We ran PBE on the point defect Hᵢ[0] in Pd1 Ru1 Si4 (R3̄m) (cell size N_atoms = 24) and found that its maximum host-atom displacement Δr_max is 0.563 Å.
We ran PBE on the point defect Inᵢ[0] in As1 In5 P3 Sb1 (Cm) (cell size N_atoms = 30) and found that its maximum host-atom displacement Δr_max is 0.291 Å.
We ran PBE on the point defect Oᵢ[0] in Hf1 O8 Si2 Ti1 (Cmmm) (cell size N_atoms = 24) and found that its maximum host-atom displacement Δr_max is 0.704 Å.
When the point defect Pᵢ[0] in Al1 In3 P4 (P4̄3m) (cell size N_atoms = 32) is calculated with PBEsol, the maximum host-atom displacement Δr_max is 1.292 Å.
When the point defect Inᵢ[0] in rock salt InN (Fm3̄m) (cell size N_atoms = 32) is calculated with PBEsol, the maximum host-atom displacement Δr_max is 0.563 Å.
When the point defect Cᵢ[0] in Fe3 Ge2 Mn3 (Amm2) (cell size N_atoms = 32) is calculated with PBE, the maximum host-atom displacement Δr_max is 0.140 Å.
When a neutral Te interstitial in marcasite FeTe2 (Pnnm) (24-atom cell) is calculated with PBE, the maximum host-atom displacement Δr_max is 2.449 Å.
When the point defect Liᵢ[0] in weberite-type Na₂NiAlF₇ (cell size N_atoms = 44) is calculated with PBEsol, the maximum host-atom displacement Δr_max is 0.494 Å.